First-principles data

## HF-induced Si–O bond scission in Si(OSiH3)(CH3)2–OSiH3 (low-k OSG cluster model) in water, 3 additional explicit H₂O, etchant at 1 mol L⁻¹, associative reaction path
ωB97M-V/C-PCM//B3LYP-D4 results
remark: this method missed its lab check
Gibbs free energy of the reactant complex relative to the separated reactants at 25 °C: 32.7 kJ mol⁻¹
Gibbs activation energy ΔG‡ of TS1 measured from the separate reactants (2 H transfers with formation of the Si-F bond, 25 °C): 97.4 kJ mol⁻¹
free energy of the adduct intermediate relative to the isolated reactants at 25 °C: 90.9 kJ mol⁻¹
Gibbs free energy of TS2 (Si–O bond cleavage with 2 H transfers) relative to the separated reactants at 25 °C: 101.1 kJ mol⁻¹
ΔG_PC relative to isolated reactants (T = 25 °C): 30.1 kJ mol⁻¹

## aqueous cleavage of the As-O bond of As(OH)2-OAs(OH)2 (a cluster model of the native oxide of a III-V compound of As) by OH⁻, 3 additional explicit H₂O, etchant at 1 mol L⁻¹, associative reaction path
PBE0-D3(BJ)/SMD//B3LYP-D4 results
remark: this method missed its lab check
Gibbs free energy of the reactant complex relative to the separated reactants at 25 °C: -14.4 kJ mol⁻¹
G(TS1) − G(separated reactants) for As–O formation at 25 °C: 36.5 kJ mol⁻¹
free energy of the adduct intermediate relative to the isolated reactants at 25 °C: 30.0 kJ mol⁻¹
ΔG‡(TS2) with respect to the separated reactants for As–O bond scission at 25 °C: 46.6 kJ mol⁻¹
ΔG_PC relative to isolated reactants (T = 25 °C): -14.6 kJ mol⁻¹

## Sc-O bond breaking by H2O in the water-solvated Sc(OH)F(H2O)-OSc(OH)2(H2O) cluster model of Sc2O3, hydrolytic cleavage in neat water with 3 additional explicit waters
PBE0-D3(BJ)/SMD//B3LYP-D4 results
remark: this method missed its lab check; includes the metal's uptake of water; the metal may hold too few waters; forms with a further bridge, which can be much lower, were left out
Gibbs free energy of the reactant complex relative to the separated reactants at 25 °C: -43.4 kJ mol⁻¹
Gibbs energy of activation Δ‡G from separated reactants (scandium–oxygen bond cleavage, T = 25 °C): -7.3 kJ mol⁻¹
ΔG_PC relative to isolated reactants (T = 25 °C): -27.3 kJ mol⁻¹

## Si(OH)3-GeH3 + H2O2 reaction in water (Si–Ge bond oxidation, cluster model of SiGe), multistep oxidation in 1 M etchant with 3 extra explicit solvent waters
PBE0-D3(BJ)/SMD//B3LYP-D4 results
remark: this method missed its lab check
Gibbs free energy of the reactant complex relative to the separated reactants at 25 °C: 17.9 kJ mol⁻¹
free energy of the adduct intermediate relative to the isolated reactants at 25 °C: 68.4 kJ mol⁻¹
Gibbs energy of the second transition state relative to the separated reactants (Ge-O forms, Si-Ge breaks, O-O breaks and 2 H transfers, 25 °C): 78.5 kJ/mol
ΔG_PC relative to isolated reactants (T = 25 °C): -439.4 kJ mol⁻¹

## the aqueous cleavage of the Si-O bond of Si(OH)F2-OSiH3 (a cluster model of SiO2) by HF with H3O⁺, 3 further explicit waters, etchant at 1 mol/L, its parts already together, associative path
LC-ωPBE-D3(BJ)/SMD//B3LYP-D4 results
remark: this method missed its lab check
Gibbs free energy of the reactant complex relative to the separated reactants at 25 °C: 29.4 kJ mol⁻¹
first transition-state free energy with respect to infinitely separated reactants (silicon–fluorine bond formation and hydrogen transfer, 25 °C): 53.3 kJ mol⁻¹
G(first intermediate, adduct) − G(separated reactants) at 25 °C: 29.4 kJ mol⁻¹
G(TS2) − G(separated reactants) for H transfer at 25 °C: 34.4 kJ mol⁻¹
relative Gibbs energy of the adduct INT2 (25 °C, separated reactants as zero): 26.9 kJ mol⁻¹
Gibbs energy ΔG of the Si–O bond-breaking transition state TS3 at 25 °C referenced to infinitely separated reactants: 42.4 kJ mol⁻¹

## the aqueous cleavage of the In-As bond of In(OH)2(H2O)-AsH2 (a cluster model of InAs) by HF2⁻, 3 further explicit waters, etchant at 1 mol/L, a path on which the metal first binds the new group
LC-ωPBE-D3(BJ)/SMD//B3LYP-D4 results
remark: this method missed its lab check; includes the metal's uptake of water; the metal may hold too few waters
Gibbs free energy of the reactant complex relative to the separated reactants at 25 °C: -11.0 kJ mol⁻¹
G(TS1) − G(separated reactants) for In–F formation at 25 °C: 10.7 kJ mol⁻¹
relative Gibbs energy of intermediate 1 (bond intact, new group other than H2O on the metal center, 25 °C, separated reactants = 0): -14.2 kJ mol⁻¹
G(TS2) − G(separated reactants) for H transfer at 25 °C: 49.4 kJ mol⁻¹
free energy of intermediate 2, with the bond unbroken and a new non-aqua ligand on the metal centre, relative to the isolated reactants at 25 °C: 14.6 kJ mol⁻¹
Gibbs energy of the third activated complex (In-F bond forming) minus the summed Gibbs energies of the individual reactants at 25 °C: 40.9 kJ mol⁻¹

## reaction of the NH2O⁻ anion with Si(OH)3–OSiH3 (model compound for SiO2) that cleaves the Si–O linkage in water, 3 additional explicit H₂O, etchant at 1 mol L⁻¹, associative reaction path
r2SCAN-D4/SMD//B3LYP-D4 results
remark: this method missed its lab check
Gibbs free energy of the reactant complex relative to the separated reactants at 25 °C: -34.9 kJ mol⁻¹
G(TS1) − G(separated reactants) for Si–O formation at 25 °C: 5.4 kJ mol⁻¹
free energy of the adduct intermediate relative to the isolated reactants at 25 °C: -1.3 kJ mol⁻¹
ΔG‡(TS2) with respect to the separated reactants for Si–O bond scission at 25 °C: 25.4 kJ mol⁻¹
ΔG_PC relative to isolated reactants (T = 25 °C): -20.9 kJ mol⁻¹

## the aqueous cleavage of the Si-N bond of Si(NH2)2(OH)-NH2 (a cluster model of silicon nitride) by HF with H3O⁺, 3 further explicit waters, etchant at 1 mol/L, its parts already together, associative path
DLPNO-CCSD(T)/CBS//B3LYP-D4 plus ωB97M-V/SMD solvation results
remark: this method missed its lab check
Gibbs free energy of the reactant complex relative to the separated reactants at 25 °C: -28.9 kJ mol⁻¹
G(TS1) − G(separated reactants) for Si–F formation at 25 °C: -17.2 kJ mol⁻¹
free energy of the adduct intermediate relative to the isolated reactants at 25 °C: -133.5 kJ mol⁻¹
ΔG‡(TS2) with respect to the separated reactants for Si–N bond scission at 25 °C: -83.1 kJ mol⁻¹
ΔG_PC relative to isolated reactants (T = 25 °C): -188.5 kJ mol⁻¹

## aqueous etch step in which acetic acid breaks the Si-O bond of the SiO2 model cluster Si(OSiH3)2(OH)-OSiH3, 3 additional explicit H₂O, etchant at 1 mol L⁻¹, associative reaction path
r2SCAN-D4/SMD//B3LYP-D4 results
remark: this method missed its lab check
Gibbs free energy of the reactant complex relative to the separated reactants at 25 °C: 11.5 kJ mol⁻¹
G(first intermediate, adduct) − G(separated reactants) at 25 °C: 69.8 kJ mol⁻¹
relative Gibbs energy of the adduct INT2 (25 °C, separated reactants as zero): 69.9 kJ mol⁻¹
Gibbs energy ΔG of the Si–O bond-breaking transition state TS3 at 25 °C referenced to infinitely separated reactants: 78.2 kJ mol⁻¹
ΔG_PC relative to isolated reactants (T = 25 °C): 52.1 kJ mol⁻¹

## Al-O bond breaking by F⁻(aq) in Al2O3 modeled as an Al(OH)F(H2O)-OAl(OH)2(H2O) cluster, 3 additional explicit waters, etchant concentration 1 mol/L, via initial coordination of the entering group to the metal
ωB97M-V/C-PCM//B3LYP-D4 results
remark: this method missed its lab check; includes the metal's uptake of water; the metal may hold too few waters; forms with a further bridge, which can be much lower, were left out
Gibbs free energy of the reactant complex relative to the separated reactants at 25 °C: -28.1 kJ mol⁻¹
first transition-state free energy with respect to infinitely separated reactants (aluminum–fluorine bond formation and hydrogen transfer, 25 °C): -16.6 kJ mol⁻¹
intermediate free energy referenced to the free reactants (bond not yet broken, entering group other than water bonded to the metal, 25 °C): -66.0 kJ mol⁻¹
ΔG‡(TS2) with respect to the separated reactants for Al–O bond scission at 25 °C: -43.1 kJ mol⁻¹
ΔG_PC relative to isolated reactants (T = 25 °C): -45.4 kJ mol⁻¹

## cleavage by aqueous HCl of the Hf–N bond in a Hf(OH)3-NH2 cluster modeling the oxidized surface of hafnium nitride, via initial addition of the incoming ligand to the metal, 1 M etchant as a preformed complex, 3 added explicit waters
ωB97M-V/C-PCM//B3LYP-D4 results
remark: this method missed its lab check; includes the metal's uptake of water; the metal may hold too few waters
Gibbs free energy of the reactant complex relative to the separated reactants at 25 °C: -209.7 kJ mol⁻¹
G(TS1) − G(separated reactants) for Hf–Cl formation at 25 °C: -174.4 kJ mol⁻¹
intermediate free energy referenced to the free reactants (bond not yet broken, entering group other than water bonded to the metal, 25 °C): -213.9 kJ mol⁻¹
ΔG(separated reactants → TS2) for Hf–N bond cleavage with transfer of hydrogen at 25 °C: -147.7 kJ mol⁻¹
ΔG_PC relative to isolated reactants (T = 25 °C): -212.2 kJ mol⁻¹

## the aqueous oxidation of the Ge-H bond of GeH2(GeH3)-H (a cluster model of germanium) by H2O2, 3 further explicit waters, etchant at 1 mol/L, one-step oxidation
PBE0-D3(BJ)/SMD//B3LYP-D4 results
remark: this method missed its lab check
Gibbs free energy of the reactant complex relative to the separated reactants at 25 °C: 27.8 kJ mol⁻¹
ΔG‡ vs separated reactants (Ge–O and H–O formation, Ge–H and O–O cleavage, transfer of 4 H, 25 °C): 131.0 kJ mol⁻¹
ΔG_PC relative to isolated reactants (T = 25 °C): -336.3 kJ mol⁻¹

## the aqueous cleavage of the Si-C bond of SiF3-CH3 (a cluster model of a low-k organosilicate) by HF, 2 further explicit waters, etchant at 1 mol/L, associative path
ωB97M-V/SMD//B3LYP-D4 results
remark: this method missed its lab check
Gibbs free energy of the reactant complex relative to the separated reactants at 25 °C: 29.8 kJ mol⁻¹
first transition-state free energy with respect to infinitely separated reactants (silicon–fluorine bond formation and hydrogen transfer, 25 °C): 41.2 kJ mol⁻¹
free energy of the adduct intermediate relative to the isolated reactants at 25 °C: 36.1 kJ mol⁻¹
Gibbs energy of the second transition state relative to the separated reactants (Si-O forms, Si-C breaks and 2 H transfers, 25 °C): 142.6 kJ/mol
ΔG_PC relative to isolated reactants (T = 25 °C): -64.2 kJ mol⁻¹

## breaking of the Si–Cl bond in Si(OH)3-Cl by aqueous OH⁻, 3 additional explicit water molecules, 1 M etchant, direct pathway without adduct formation
r2SCAN-D4/SMD//B3LYP-D4 results
remark: this method missed its lab check
Gibbs free energy of the reactant complex relative to the separated reactants at 25 °C: -33.9 kJ mol⁻¹
ΔG‡ relative to separated reactants (Si–O forming, Si–Cl breaking, 2 H transfers, 25 °C): 8.6 kJ mol⁻¹
ΔG_PC relative to isolated reactants (T = 25 °C): -119.9 kJ mol⁻¹

## aqueous oxidation of the Si-Sb bond of SiH2(OH)-SbH2 (a cluster model of antimony-doped silicon) by peracetic acid, multistep oxidation in 1 M etchant with 3 extra explicit solvent waters
ωB97M-V/C-PCM//B3LYP-D4 results
remark: this method missed its lab check
Gibbs free energy of the reactant complex relative to the separated reactants at 25 °C: 27.1 kJ mol⁻¹
Gibbs energy of the first transition state relative to the separated reactants (Sb-O forms and O-O breaks, 25 °C): 91.3 kJ/mol
Gibbs energy of the first intermediate relative to the separated reactants (with the bond whole after the oxidant has split, 25 °C): -201.7 kJ/mol
Gibbs energy of the second intermediate relative to the separated reactants (with the bond whole after the oxidant has split, 25 °C): -196.3 kJ/mol
Gibbs energy of the third transition state relative to the separated reactants (Si-O forms and Si-Sb breaks, 25 °C): -134.4 kJ/mol
ΔG_PC relative to isolated reactants (T = 25 °C): -398.0 kJ mol⁻¹

## aqueous cleavage of the Si-O bond of Si(OH)2-O in the ring Si(OH)2O(Si(OH)2O) (a cluster model of strained SiO2) by HF2⁻, 3 additional explicit H₂O, etchant at 1 mol L⁻¹, associative reaction path
PBE0-D3(BJ)/SMD//B3LYP-D4 results
remark: this method missed its lab check
Gibbs free energy of the reactant complex relative to the separated reactants at 25 °C: -11.4 kJ mol⁻¹
G(TS1) − G(separated reactants) for Si–F formation at 25 °C: 15.1 kJ mol⁻¹
free energy of the adduct intermediate relative to the isolated reactants at 25 °C: -40.3 kJ mol⁻¹
ΔG(separated reactants → TS2) for Si–O bond cleavage with transfer of hydrogen at 25 °C: -36.6 kJ mol⁻¹
ΔG_PC relative to isolated reactants (T = 25 °C): -99.6 kJ mol⁻¹

## Si–O scission by HF(aq) in [SiF3-OB(OH)3]⁻ (borosilicate glass model), 3 additional explicit H₂O, etchant at 1 mol L⁻¹, associative reaction path
PBE0-D3(BJ)/SMD//B3LYP-D4 results
remark: this method missed its lab check
Gibbs free energy of the reactant complex relative to the separated reactants at 25 °C: 4.4 kJ mol⁻¹
G(TS1) − G(separated reactants) for Si–F formation at 25 °C: 18.5 kJ mol⁻¹
G(first intermediate, adduct) − G(separated reactants) at 25 °C: -14.5 kJ mol⁻¹
G(TS2) − G(separated reactants) for H transfer at 25 °C: 2.5 kJ mol⁻¹
relative Gibbs energy of the adduct INT2 (25 °C, separated reactants as zero): 1.3 kJ mol⁻¹
Gibbs energy of the third activated complex (Si-O bond forming) minus the summed Gibbs energies of the individual reactants at 25 °C: 13.6 kJ mol⁻¹

## Si–O bond cleavage in Si(OSiH3)3-OH (SiO2 cluster model) by HF with acetic acid in aqueous solution, reactants plus 3 explicit H2O, preformed etchant complex conc. 1 M, associative mechanism
LC-ωPBE-D3(BJ)/SMD//B3LYP-D4 results
remark: this method missed its lab check
Gibbs free energy of the reactant complex relative to the separated reactants at 25 °C: 26.0 kJ mol⁻¹
first transition-state free energy with respect to infinitely separated reactants (silicon–fluorine bond formation and hydrogen transfer, 25 °C): 57.8 kJ mol⁻¹
G(first intermediate, adduct) − G(separated reactants) at 25 °C: 44.7 kJ mol⁻¹
relative Gibbs energy of the adduct INT2 (25 °C, separated reactants as zero): 29.8 kJ mol⁻¹
Gibbs energy ΔG of the Si–O bond-breaking transition state TS3 at 25 °C referenced to infinitely separated reactants: 36.7 kJ mol⁻¹
ΔG_PC relative to isolated reactants (T = 25 °C): 8.6 kJ mol⁻¹

## Si-O bond breaking by F⁻(aq) in SiO2 modeled as a SiF3-OSi(OSiH3)3 cluster, 3 additional explicit H₂O, etchant at 1 mol L⁻¹, associative reaction path
r2SCAN-D4/SMD//B3LYP-D4 results
remark: this method missed its lab check
Gibbs free energy of the reactant complex relative to the separated reactants at 25 °C: 25.2 kJ mol⁻¹
G(first intermediate, adduct) − G(separated reactants) at 25 °C: -38.9 kJ mol⁻¹
Gibbs free energy of TS2 (Si–O bond formation) relative to the separated reactants at 25 °C: -22.4 kJ mol⁻¹
relative Gibbs energy of the adduct INT2 (25 °C, separated reactants as zero): -43.0 kJ mol⁻¹
ΔG(TS3, 3 H transfers) vs. separated reactants at 25 °C: -14.8 kJ mol⁻¹
Gibbs free energy of the third intermediate (adduct) relative to the separated reactants at 25 °C: -17.1 kJ mol⁻¹

## Ge(SiH3)(OH)2-SiH3 + HO2⁻ reaction in aqueous solution (Ge–Si bond oxidation, SiGe cluster model), 1 further explicit water, etchant at 1 mol/L, multistep oxidation
ωB97M-V/SMD//B3LYP-D4 results
remark: this method missed its lab check; with so few waters the separated reactants lie too high, so the etchant seems too reactive
Gibbs free energy of the reactant complex relative to the separated reactants at 25 °C: 6.5 kJ mol⁻¹
G(TS1) − G(separated reactants) for Si–O formation at 25 °C: 13.4 kJ mol⁻¹
free energy of INT1 (bond still intact) relative to isolated reactants at 25 °C: -20.9 kJ mol⁻¹
G(INT2) − G(separated reactants) at 25 °C (bond cleaved, no new bond in its place): -31.5 kJ mol⁻¹
Gibbs energy of the third transition state relative to the separated reactants (Ge-O forms and O-O breaks, 25 °C): 6.7 kJ/mol
ΔG_PC relative to isolated reactants (T = 25 °C): -462.1 kJ mol⁻¹

## the aqueous oxidation of the Si-Si bond of SiH2(OH)-SiH2BH3⁻ (a cluster model of boron-doped silicon) by H2O2, 3 further explicit waters, etchant at 1 mol/L, multistep oxidation
ωB97M-V/SMD//B3LYP-D4 results
remark: this method missed its lab check
Gibbs free energy of the reactant complex relative to the separated reactants at 25 °C: 21.4 kJ mol⁻¹
Gibbs activation energy ΔG‡ of TS1 measured from the separate reactants (3 H transfers with formation of the Si-O bond, 25 °C): 107.5 kJ mol⁻¹
free energy of the adduct intermediate relative to the isolated reactants at 25 °C: 96.6 kJ mol⁻¹
Gibbs free energy of TS2 (Si–O bond formation, Si–Si and O–O bond cleavage, 3 H transfers) relative to the separated reactants at 25 °C: 124.4 kJ mol⁻¹
ΔG_PC relative to isolated reactants (T = 25 °C): -517.4 kJ mol⁻¹

## F⁻-induced scission of the Ge-H bond of GeH(GeH3)(OH)-H (a Ge model cluster) in water, 3 additional explicit H₂O, etchant at 1 mol L⁻¹, associative reaction path
PBE0-D3(BJ)/SMD//B3LYP-D4 results
remark: this method missed its lab check
Gibbs free energy of the reactant complex relative to the separated reactants at 25 °C: 26.0 kJ mol⁻¹
G(TS1) − G(separated reactants) for Ge–F formation at 25 °C: 109.7 kJ mol⁻¹
G(first intermediate, adduct) − G(separated reactants) at 25 °C: 64.8 kJ mol⁻¹
ΔG of the second intermediate vs. separated reactants (bond broken, new group bound to the center, 25 °C): 137.9 kJ mol⁻¹
ΔG_PC relative to isolated reactants (T = 25 °C): 39.2 kJ mol⁻¹

## reaction of Si(OH)F2-OH with HF in water that breaks the Si-O bond, 3 additional explicit H₂O, etchant at 1 mol L⁻¹, associative reaction path
r2SCAN-D4/SMD//B3LYP-D4 results
remark: this method missed its lab check
Gibbs free energy of the reactant complex relative to the separated reactants at 25 °C: 8.1 kJ mol⁻¹
first transition-state free energy with respect to infinitely separated reactants (silicon–fluorine bond formation and hydrogen transfer, 25 °C): 25.7 kJ mol⁻¹
G(first intermediate, adduct) − G(separated reactants) at 25 °C: 3.8 kJ mol⁻¹
G(TS2) − G(separated reactants) for H transfer at 25 °C: 4.4 kJ mol⁻¹
relative Gibbs energy of the adduct INT2 (25 °C, separated reactants as zero): 5.1 kJ mol⁻¹
ΔG_PC relative to isolated reactants (T = 25 °C): -0.7 kJ mol⁻¹

## reaction of the OH⁻ anion with GeH2(OH)–SiH3 (model compound for SiGe) that cleaves the Ge–Si linkage in water, 3 additional explicit H₂O, etchant at 1 mol L⁻¹, associative reaction path
PBE0-D3(BJ)/SMD//B3LYP-D4 results
remark: this method missed its lab check
Gibbs free energy of the reactant complex relative to the separated reactants at 25 °C: 12.1 kJ mol⁻¹
first transition-state free energy with respect to infinitely separated reactants (germanium–oxygen bond formation and hydrogen transfer, 25 °C): 40.8 kJ mol⁻¹
G(first intermediate, adduct) − G(separated reactants) at 25 °C: 35.8 kJ mol⁻¹
ΔG‡(TS2) with respect to the separated reactants for Ge–Si bond scission at 25 °C: 90.6 kJ mol⁻¹
ΔG of the second intermediate vs. separated reactants (bond broken, new group bound to the center, 25 °C): 73.6 kJ mol⁻¹
TS3 free energy referenced to the free reactants (H transfer, 25 °C): 81.2 kJ mol⁻¹